{"formula": "C1 N2 Ni1", "sg": "Pnnm", "xc": "r2SCAN+rVV10", "theoretical density [g/cm3]": 4.36, "atomization energy per atom [eV per atom]": 5.47}
{"formula": "Ag4 Eu1 Pd1", "sg": "R3m", "xc": "DFT-r2SCAN", "theoretical density [g/cm3]": 9.71, "energy relative to competing phases [meV atom⁻¹]": -2, "atomization energy per atom [eV per atom]": 3.23, "D(EF) [per eV per atom]": 0.36}
{"formula": "Lu2MgTiO6", "sg": "P21/c", "xc": "DFT-HSE06", "calculated minimum vertical gap between the valence and conduction bands [eV]": 3.97}
{"formula": "Pd1 Sr2 Tl1", "sg": "Fm-3m", "xc": "DFT-PBE", "cell volume per atom [A^3/atom]": 30.3}
{"formula": "Co1 Ni1", "sg": "P-6m2", "xc": "DFT-r2SCAN", "theoretical density [g/cm3]": 9.22, "energy relative to competing phases [meV atom⁻¹]": 23, "atomization energy per atom [eV per atom]": 4.68, "D(EF) [per eV per atom]": 0.92}
{"formula": "Ni3 Rb2 Se4", "sg": "Fddd", "case": "gap: G0W0, wavelength: 589, thickness: 500", "xc": "an independent-particle absorption spectrum (r2SCAN+rVV10, shifted to G0W0's gap)", "calculated absorption onset relative to the band gap [eV]": 0.32, "RI at 589 nm": 3.25, "optical birefringence at 589 nm": 1.896}
{"formula": "I1 Pt1 Se1", "sg": "P2/m", "xc": "DFT-HSE06", "calculated band gap [eV]": 0.00}
{"formula": "Fe1 O3 V1", "sg": "R-3", "xc": "DFT-r2SCAN", "formation energy per atom [eV per atom]": -2.19}
{"formula": "SrLa3MgNiO8", "sg": "Amm2", "xc": "a learned potential, on a structure that the potential relaxed and DFT didn't", "MLIP-relaxed volume (no DFT relaxation) [A^3/atom]": 13.03, "MLIP formation energy (MLIP-relaxed structure, no DFT relaxation) [eV per atom]": -3.146, "MLIP energy above competing phases (MLIP-relaxed structure, no DFT relaxation) [meV atom⁻¹]": -11}
{"formula": "O1 S1 Zr3", "sg": "Cmcm", "xc": "DFT-PBE", "elastic shear modulus [GPa]": 54, "tensile modulus [GPa]": 144}
{"formula": "Ga5O6", "sg": "P2/m", "xc": "DFT-r2SCAN", "total magnetic moment per atom [Bohr magnetons per atom]": 0.00}
{"formula": "S2 Tl1 Y1", "sg": "P6_3/mmc", "xc": "DFT-r2SCAN", "calculated band gap [eV]": 1.45}
{"formula": "F8 Re1 Sn1", "sg": "P4/mmm", "case": "transition: Néel", "xc": "r2SCAN linear response", "Curie-Weiss temperature from linear response [K]": -481, "magnon band width W_mag (linear-response method) [meV]": 98, "linear-response magnon speed [km s⁻¹]": 42.0}
{"formula": "N5 Sc1 Ti3", "sg": "Cm", "xc": "derived from r2SCAN and from the RPA on formation and cohesion (on PBEsol's orbitals)", "RPA correction to the DFT formation energy [eV per atom]": 0.24}
{"formula": "Al2 Eu1 Te4", "sg": "I422", "xc": "DFT-r2SCAN", "compression modulus [GPa]": 27}
{"formula": "Cr2 O5", "sg": "C2/c", "case": "element: Li", "xc": "r2SCAN+U", "mean binding energy of lithium in the interstices [eV per atom]": 3.91, "average Li intercalation voltage [V]": 3.91, "relative volume change on filling with lithium [%]": 1.5, "moles of Li atoms taken up per mole of host formula units": 0.5, "energy above competing phases after full Li insertion [meV atom⁻¹]": 81}
{"formula": "CoO2", "sg": "P42/mnm", "xc": "DFT-r2SCAN", "max. atomic moment [μ_B]": 0.55, "magnetization [T]": 0.46, "absolute value of the spin polarization at EF [%]": 98, "energy by which FM order is favored over the best competing order [meV per magnetic atom]": 33}
{"formula": "Cs2 La1 Na1 Sb2", "sg": "P-4m2", "xc": "DFT-r2SCAN", "cell volume per atom [A^3/atom]": 43.6}
{"formula": "B8 Ca1 O16 Sr3", "sg": "P2", "xc": "DFT-r2SCAN", "theoretical density [g/cm3]": 3.20, "energy relative to competing phases [meV atom⁻¹]": 13, "atomization energy per atom [eV per atom]": 6.57}
{"formula": "Rb6O(O2)2", "sg": "R-3", "xc": "GW (G0W0 from r2SCAN)", "calculated band gap [eV]": 3.44}
{"formula": "As2 Cd1 Li1 Y1", "sg": "P3m1", "xc": "DFT-HSE06", "calculated minimum vertical gap between the valence and conduction bands [eV]": 1.54}
{"formula": "Cl6 Mo1 Rh1", "sg": "P2/c", "xc": "r2SCAN+rVV10", "max. atomic moment [μ_B]": 1.93, "magnetization [T]": 0.00, "energy by which FM order is favored over the best competing order [meV per magnetic atom]": -78}
{"formula": "Ni1 S6 Ti3", "sg": "R-3", "case": "double counting: fixed, kelvin: 600", "xc": "PBEsol+DMFT at 600 K with a fixed double counting", "magnetic-ion share of the DMFT DOS at the gap edge where that share is smaller (0 if gapless or if a wide band sets the gap) [%]": 0.0}
{"formula": "BaAg2CdSb2", "sg": "P21/m", "xc": "the learned potential PET-MAD, at its own relaxed structure and not DFT's", "equilibrium volume predicted by a machine-learned interatomic potential [A^3/atom]": 27.10, "ML-potential formation energy at its own relaxed geometry [eV per atom]": -0.488, "energy above hull (E_hull) from relaxation with only a machine learning interatomic potential [meV atom⁻¹]": 44}